vdW-DF2 predicts that the (100) surface of MnFe7 [I4/mmm] (9.9 Å film) has a DOS within ~0.2 eV of E_F of 1.024 states/eV per atom, a near-E_F spin polarization of 14.03 % and a maximum local spin moment of 2.571 μB. PBEsol gives Bi substituting for Se (site 1 of 4) in rhombohedral Zn3Al2Se6 [R3, No. 146] (1/24 substitution) (remark: doubtful) a total spin magnetic moment of the cell of 0.247 μB and a maximum local spin moment of 0.048 μB. r²SCAN gives the (110) surface of SrPtO3 [Cmcm] (9.2 Å film) an ionization potential (IP) of 4.61 eV. r2SCAN+rVV10 gives tetragonal Zr2Co2Al [P4/mbm, No. 127] a formation energy of -0.33 eV per atom. mBEEF predicts that a neutral Se interstitial in monoclinic W3MoS7Se [Pm, No. 6] (24-site supercell, all Δμ = 0 relative to the elemental phases) (remark: doubtful: it includes the strain energy of another functional's geometry) has a formation energy E_f of 3.36 eV. PBEsol gives Sb substituting for Bi (site 1 of 2) in rhombohedral La8SnBi4Te3 [R-3m, No. 166] (1/8 substitution) a substitution energy of -0.39 eV. PBEsol predicts that a neutral Pd-on-Zr antisite in tetragonal ZrPd2 [I4/mmm, No. 139] (27-site supercell) has a DOS within ~0.4 eV of E_F of 0.537 states/eV per atom. PBEsol predicts that a neutral Ir vacancy in cubic V3Ir [Fm-3m, No. 225] (32-site supercell) has a DOS within ~0.4 eV of E_F of 0.760 states/eV per atom. r²SCAN gives the (11-20) surface of InGeGaTe3 [P3m1] (4.2 Å film) a conduction band minimum below the vacuum level of 4.35 eV. r2SCAN+SOC predicts that the (110) surface of Rh4Cu [I4/m] (12.6 Å film) has a surface energy of 2.65 J/m^2. r2SCAN+SOC predicts that orthorhombic Hf3Zr6N [Cmc21, No. 36] has a DOS within ~0.4 eV of E_F of 0.740 states/eV per atom. r2SCAN+SOC predicts that a (110)-oriented cubic HfCu2In surface [Fm-3m, No. 225] (8.9 Å thick layer) (remark: doubtful: it includes the strain energy of another functional's geometry) has a surface energy of 1.57 J/m^2. MACE-MPA-0 (machine-learned potential) gives a neutral As vacancy in cubic Ba2As [Fm-3m, No. 225] (As-rich limit, 24-atom supercell) a formation energy E_f of 3.34 eV. PBEsol+D3(BJ) predicts that As substituting for S in monoclinic NaLiH2S2 [C2, No. 5] (1/8 substitution) (remark: doubtful: the result may have an error that comes from the set-up or the analysis) has a maximum local spin moment of 0.365 μB. LDA gives a (11-20)-oriented rhombohedral Cd2Zn3S2Se3 surface [R3m, No. 160] (6.0 Å thick layer) a conduction band minimum below the vacuum level of 4.15 eV. r²SCAN predicts that a neutral Al vacancy (site 1 of 2) in tetragonal InGaAl2N4 [P-42c, No. 112] (32-site supercell, all Δμ = 0 relative to the elemental phases) has a formation energy E_f of 9.35 eV.